Computed values

Ti2HfS5Se (P3m1) (on the lattice of HfZr2S5Se) was studied in mBEEF, where its calculated smallest direct gap equals 0.360 eV.